First-principles data

Calculations on electrons in Mg$_{2}$TiSnO$_{6}$ (space group R3) with r2SCAN + SOC yield a Seebeck coefficient at 900 K (doping 1e+18 per cm³) of -795 μV/K, a Seebeck coefficient at 900 K (doping 1e+19 per cm³) of -597 μV/K, a Seebeck coefficient at 900 K (doping 1e+20 per cm³) of -399 μV/K and a Seebeck coefficient at 900 K (doping 1e+21 per cm³) of -203 μV/K.
With HSE06 + SOC, we obtain for electrons in AgAuGa$_{2}$Te$_{4}$ (space group I$\bar{4}$) a Seebeck coefficient at 900 K (doping 1e+18 per cm³) of -289 μV/K and a Seebeck coefficient at 900 K (doping 1e+19 per cm³) of -145 μV/K.